Calculated properties

A (211)-oriented surface of CuCo2O4 (copper cobaltite) (space group #141) was studied in r²SCAN (remark: may be polar), where its surface energy equals 1.62 J/m2.
ZrOsSb (space group #216) (gap: HSE06, wavelength: 365, period: 100, width: 30, height: 150) was studied in an index that was given by hand (remark: with an index that was given by hand), where its wire-grid transmittance at 365 nm equals 58 %, its film's refractive index n at 365 nm equals 4.04 and its film's extinction coefficient k at 365 nm equals 2.47.
Within r²SCAN, PdS (palladium sulfide) (space group #131) is found to have a shear modulus of 21 GPa and a Young's modulus of 60 GPa.
Within r²SCAN, NdN (space group Fm-3m) is found to have a shear modulus of 103 GPa and a Young's modulus of 250 GPa.